DFT results

[r²SCAN] Rh5PtB6 (R32, rhombohedral), +1% biaxial strain in (0001), no Poisson relaxation: density of states within about 0.4 eV of the Fermi level = 0.227 states/eV per atom
[HSE06@PBE] In2SeS, free-standing 2D crystal (remark: doubtful): ionization energy = 6.71 eV
[GGA-PBEsol] B20 MnSi (P213), +1% uniaxial strain along [110]: net magnetic moment = 0.49 μB/atom; vs experimental value: unstrained MnSi (B20, P213): saturation moment per atom 0.2 μB (spontaneous moment per Mn; helimagnetic in zero field)
[SCAN] In2PSb (P3m1, trigonal) (remark: doubtful: it includes the strain energy of another functional's geometry): formation energy = -0.18 eV/atom